Simulation summary

formula; symmetry; case; functional; remark; result
bixbyite In2O3; Ia-3; Sn on In's site, S6-symmetric In site, charge +1, no free-carrier scattering, 1e20 defects/cm³; PBEsol (partly with r²SCAN force constants) + T-matrix and Boltzmann transport; "the same calculation in r2SCAN missed its lab check on dopants that give free carriers; the defect's scattering is probably a little low"; "LTC at 300 K with a 20 nm boundary MFP 3.58 W/m·K; LTC at 300 K with a 100 nm boundary MFP 6.03 W/m·K; LTC at 300 K with a 1000 nm boundary MFP 10.1 W/m·K"
an O vacancy in amorphous In-Ga-Zn oxide (In:Ga:Zn = 2:1:3); -; mean over samples, Fermi level at the conduction band minimum, against ½O2; HSE06 (relaxed in HSE06); "a learned potential made the glass; not checked against measurements"; formation plus migration energy for long-range diffusion, from the lowest-energy site, charge state +2 3.05 eV
Ta(CH3O)4* on the N-terminated ε-TaN(10-11) surface; -; -; rev-vdW-DF2; -; "q_ads (Bader) -0.57 e; work function shift on adsorption at 1 adsorbate per 1.12 nm² -1.10 eV; highest harmonic vibrational frequency of the adsorbate 3020 cm-1"
4H-silicon carbide; -; vacancy–carbon defect pair (v_Si–C_Si), 4H polytype, charge -1, Cs symmetry, local vibrational mode: the 2nd highest of 3, in a phonon gap; r²SCAN; the ground state's spin is unsure; "kinetic-energy fraction of the mode carried by the higher-contributing of 2 C atoms 1.68 Å from the defect's C 0.40; mode kinetic energy fraction on the defect C 0.17; mode localisation by kinetic energy fraction on the more weakly participating of 2 C neighbours 1.68 Å from the defect's C 0.17; fractional contribution to the mode kinetic energy from one C neighbor 1.71 Å from the defect's C 0.03"